Simulation summary

| Formula | Space group | Method | Result |
|---|---|---|---|
| orthorhombic Al5Rh6Fe | Cmmm, #65 | DFT-r2SCAN | log moment slope with log volume 0.39; hydrostatic bulk modulus 215 GPa |
| monoclinic C24H26Cl14N4Si | C2/m, #12 | r2SCAN+rVV10 | volume 13.3 Å³ per atom |